{"formula": "unsupported (001) nanosheet comprising 6 cationic layers of antipolar Pbca-ZrO₂", "case": "indices referred to a 10.1 × 5.3 × 5.1 Å cell, clean surfaces, 2 Y substituting for Zr and 1 O vacancy per 53 Å² surface cell, dopants in the second cation layer from the surface", "xc": "r²SCAN+rVV10", "remark": "not checked against measurements", "mean effective coordination number of Y": 7.85, "mean bond length of Y [Å]": 2.370, "mean Bader charge of Y [e]": 2.25, "shortest distance from Y to Y [Å]": 4.54, "shortest distance from Y to O vacancy [Å]": 2.31, "mean change in the bond vectors far from the dopants [Å]": 0.03}